First-principles data

scalar-relativistic PBE0 predicts that the isolated neutral Tc–Sn diatomic system (lowest state found, head-on (180° c.m. scattering), c.m. energies) (remark: not checked against measurements) has a minimum interatomic separation R_min in a collision at 1 eV of 1.976 Å, a minimum interatomic separation R_min in a collision at 3 eV of 1.893 Å, a minimum interatomic separation R_min in a collision at 10 eV of 1.722 Å, a minimum interatomic separation R_min in a collision at 30 eV of 1.498 Å, a minimum interatomic separation R_min in a collision at 100 eV of 1.208 Å and a minimum interatomic separation R_min in a collision at 300 eV of 0.947 Å.